Simulation summary

formula, method, remark, result
tetragonal Ba₂ZrS₄(110) grown on hexagonal MoSe₂(0001), r²SCAN+rVV10, -, work of separation 0.225 J/m2; shortest nearest-neighbor distance across the interface 3.13 angstrom; interface dipole potential step ΔV -0.0284 eV
I4/mmm Gd2BiO2(001) on F-43m AlSb(100), r²SCAN+rVV10, this method failed a lab check: work of separation, work of separation 1.90 J/m2
"cubic Li(110) grown on hexagonal MoN(101̄0), coincidence cell 2", r²SCAN+rVV10, -, work of separation 2.18 J/m2; shortest nearest-neighbor distance across the interface 1.92 angstrom; Φ(Li) − Φ(MoN) -1.25 eV
Pa-3 FeS2(100) on Pm-3m SrTiO3(100), r²SCAN+rVV10, -, work of separation 0.900 J/m2; shortest nearest-neighbor distance across the interface 2.60 angstrom; interface dipole potential step ΔV -0.598 eV
Fm-3m Ir(111) on R-3m KNdTe2(0001), r²SCAN+rVV10, this method failed a lab check: work of separation, work of separation 0.482 J/m2
Ga(010) on YVO4(100) (zircon structure), r²SCAN+rVV10, this method failed a lab check: a work of adhesion's change between two substrates, work of separation 0.600 J/m2; work of adhesion W_ad (at most 2γ_metal) 0.601 J/m2; θ_c 123 deg
orthorhombic KCuO₂(010) grown on tetragonal KN₃(112), r²SCAN+rVV10, -, work of separation 0.338 J/m2; shortest nearest-neighbor distance across the interface 2.67 angstrom; interface dipole potential step ΔV -1.89 eV
rhombohedral BaB₂O₄(112̄0) grown on cubic PbSe(111), r²SCAN+rVV10, -, work of separation 0.788 J/m2; shortest nearest-neighbor distance across the interface 2.45 angstrom; interface dipole potential step ΔV -0.882 eV
C2221 Y3TaO7(100) on Pm-3m BaSnO3(110), r²SCAN+rVV10, -, work of separation 1.57 J/m2; shortest nearest-neighbor distance across the interface 2.00 angstrom; interface dipole potential step ΔV -0.184 eV
cubic TiW(100) [bcc (100)] grown on tetragonal Ta₂Si(211), r²SCAN+rVV10, -, work of separation 4.20 J/m2; shortest nearest-neighbor distance across the interface 2.41 angstrom; Φ(TiW) − Φ(Ta₂Si) -0.564 eV
cubic HoTl(110) grown on cubic KBr(110), r²SCAN+rVV10, this method failed a lab check: work of separation, work of separation 0.550 J/m2
Cmcm HfSi2(010) on P63/mmc Pt2Si3(10-10), r²SCAN+rVV10, -, work of separation 2.74 J/m2; shortest nearest-neighbor distance across the interface 2.39 angstrom; Φ(HfSi₂) − Φ(Pt₂Si₃) -0.777 eV
"cubic Li(110) grown on hexagonal LaZn₅(112̄1), coincidence cell 2", r²SCAN+rVV10, -, work of separation 1.58 J/m2; shortest nearest-neighbor distance across the interface 2.51 angstrom; Φ(Li) − Φ(LaZn₅) -0.665 eV
cubic GaSb(110) grown on orthorhombic Ta₃N₅(001), r²SCAN+rVV10, -, work of separation 0.679 J/m2; shortest nearest-neighbor distance across the interface 1.96 angstrom; interface dipole potential step ΔV 0.376 eV
cubic BN(100) grown on tetragonal BaSrTi₂O₆(110) [perovskite (100)], r²SCAN+rVV10, -, work of separation 3.03 J/m2; shortest nearest-neighbor distance across the interface 1.37 angstrom; interface dipole potential step ΔV 0.0825 eV
orthorhombic MoP₂(010) grown on orthorhombic PtO₂(110), r²SCAN+rVV10, this method failed a lab check: work of separation, work of separation 2.33 J/m2